DFT results

Within PBEsol, a substitutional chlorine impurity at the tellurium site in a sheet of ZrTe (substitution level 1/18) is found to have a work function of 3.61 eV.

A (11-20)-oriented slab of PtAg3 (approx. thickness: 8 Å, orientation: {110} (parent cubic basis), substitution: Mg for outermost Ag) was studied in HSEsol, where its work function equals 3.61 eV.

Within BEEF-vdW, a tetragonal Mg3PtAu2(101) slab (space group No. 123) (9.1 Å thick film) is found to have a work function of 4.01 eV.

Within HISS, a monoclinic Li8Pb3(110) slab (space group No. 12) (4.0 Å thick film) is found to have a work function of 3.00 eV.

a monoclinic Zr2In(100) slab (space group No. 12) (11.5 Å thick film) was studied in r²SCAN, where its work function equals 4.46 eV.

A (100) film of KAgF5 (about 13 Å thick (on the ordered crystal's own axes), with Cl for the outermost F) was studied in r²SCAN, where its work function equals 8.36 eV.

The (110) surface of Ta4Ru (space group I4/m) (5.1 Å film) was studied in PBEsol, where its work function equals 4.21 eV.

The (010) surface of Nb2TiC3 (space group C2/m) (14.0 Å film) was studied in r2SCAN+D3(BJ), where its work function equals 3.72 eV.

Within PBEsol, an orthorhombic Fe3N2(100) slab (space group No. 62) (8.5 Å thick film) (remark: doubtful) is found to have a work function of 4.35 eV.

a tetragonal TiCuSn4(101) slab (space group No. 124) (4.2 Å thick film) was studied in PBEsol, where its work function equals 4.15 eV.

an orthorhombic Cu2GeSe3(010) slab (5.8 Å thick film) was studied in r2SCAN+D3(BJ), where its work function equals 4.89 eV.

a rhombohedral Be6NiZn(11-20) slab (space group No. 166) (3.7 Å thick film) was studied in PBEsol, where its work function equals 4.98 eV.